DFT results

compound & space group & case & theory & result \\
\hline
In2Ga4AlAs7 & R3m & - & r²SCAN & mass per unit volume 5.159 g cm⁻³; average distance from each atom to its closest neighbor 2.475 angstrom; cell length a 4.097 angstrom; unit cell dimension c 70.42 angstrom; mean As-site bond distance (CN = 4) 2.512 angstrom \\
Nb$_2$Mg$_4$Se$_9$ & P6$_3$/m & - & r2SCANh & computed bandgap energy 1.93 eV \\
Zn$_5$Mo & P-62m & - & HISS & electronic density of states near the Fermi level (within about 0.2 eV) 0.331 states/eV per atom \\
In$_8$Co & P-62m & (0001) plane strained biaxially by +1.5%, remaining dimensions unchanged & r²SCAN & electronic density of states near the Fermi level (within about 0.2 eV) 0.444 states/eV per atom; ⟨σ$_∥$⟩ (tension positive) 1.540 GPa \\
Cu$_2$CeMg & P6$_3$/mmc & - & MACE-MPA-0 (machine-learned potential) & mean atomic volume 19.9 Å3/atom \\
NbHf$_3$C$_2$Si$_2$ & P3m1 & [1-100] axis strained uniaxially by +4.5% & MS2 & electronic density of states near the Fermi level (within about 0.2 eV) 0.403 states/eV per atom \\
C$_2$H$_{12}$F$_6$N$_2$Si & C2/c & at 3 GPa & r2SCAN+D3(BJ) & softest optical mode frequency at q = 0 (negative if unstable) 41.09 1/cm \\
HfMn2Cu & P4/mmm & - & HSE & computed bandgap energy 0.00 eV \\